Calculated properties

| formula | space group | system | functional | theoretical band gap [eV] | experiment |
|---|---|---|---|---|---|
| Ag₄TiTe₃S | Cm, no. 8 | - | DFT-HSE06 | 1.6 | - |
| α-AuTi₃ | Pm-3m, no. 221 | - | HISS | 0.0 | AuTi3 (A15, Pm-3n): band gap 0 eV (a metal, no gap) |
| KHg2InSe4 | I222 | - | SCAN | 1.6 | - |
| KRb₂BiF₆ | R3, no. 146 | - | HISS | 6.8 | - |
| CoPtCu10 | C2/m | at 6 GPa | PBEsol+SOC | 0.0 | - |
| HfRu2In | Fm-3m | - | DFT-HSE06 | 0.0 | - |
| Al₄N₃P | P-43m, no. 215 | +2.25% biaxial strain in (001), no Poisson relaxation | MS0 | 0.0 | - |
| SiTe2 | Ibam | - | r²SCAN+D3(BJ) | 0.4 | - |
| Rh₅Mg | Cmmm, no. 65 | - | HSE12 | 0.0 | - |
| Sn₂SiS₂Se₄ | P3m1, no. 156 | at 2 GPa | TASK | 0.9 | - |
| ordered AgAl₀.₅In₀.₅Se₀.₅S₁.₅ | P1, no. 1 | - | mTASK | 2.5 | - |
| Ba₂Al₆BiSb | Amm2, no. 38 | - | BLYP | 0.0 | - |